First-principles data

[RPBE] O diffusion along the Σ3 (111)[1-10] symmetric tilt grain boundary in fcc Rh (remark: the same calculation in r2SCAN missed its lab check): segregation energy, E_seg, with respect to the most stable bulk site in Rh (negative for attraction) = -0.03 eV